crystal; system; functional; remark; core-level C 1s binding energy (from the vacuum level of the adsorbate-free surface, calibrated to one measured line) [eV]
amorphous SiO₂ with 4.1 OH groups/nm²; "C atom (in C3H9OSi; bonded to 2 H, O and C) of the adsorbed product of the step O-H* + SiHMe(OEt)2 → O-SiHMe(OEt)* + EtOH, coverage 0.69 × 10¹⁴ cm⁻²"; HSE06 ΔSCF on r2SCAN+rVV10 geometries; "its lab check passed, but had no case like this; one small patch, and a learned potential made the glass; the surface is metastable, as it has a lower form; the product may have lower forms"; 292.18
hydroxylated wurtzite ZnO(0001), with 5.6 bridging OH per nm²; "C atom (in C5H13InNO; bonded to 2 H, N and C) of the adsorbed product of the step O-InMe(dmp)* + H2O → O-In(OH)(dmp)* + CH4 (earlier: InMe2(dmp) binds at O-H and loses Me as CH4; dmp = 3-dimethylaminopropyl), coverage 0.92 per nm²"; PBEsol ΔSCF on r2SCAN+rVV10 geometries; "its lab check passed, but had no case like this; the slab has an unscreened polarization field; the slab's own field lowers the top's lines by roughly 0.2 eV against the substrate's; the product may have lower forms"; 289.55
bare Si(100), with buckled dimers (p(2×2)); "C atom (bonded to N and 3 C; C-N 1.48 Å, C-C 1.52 to 1.53 Å) of intact adsorbed SiH2(NHtBu)2, coverage 0.42 per nm²"; r2SCAN ΔSCF on r2SCAN+rVV10 geometries; "its lab check passed, but had no case like this; at best metastable, as a reacted form is lower"; 291.38
hydroxylated monoclinic HfO₂(001) surface (7.6 bridging OH/nm²); "C atom (in C7H11HfN; bonded to 3 H and N; one of 2 alike) of the adsorbed product of the step O-H* + O-Hf(C5H5)(NMe2)2* → (O)2Hf(C5H5)(NMe2)* + HNMe2 (earlier: HfCp(NMe2)3 binds at O-H and loses NMe2 as HNMe2), coverage 0.95 × 10¹⁴ cm⁻²"; HSE06 ΔSCF on r2SCAN+rVV10 geometries; "its lab check passed, but had no case like this; the product may have lower forms"; 290.32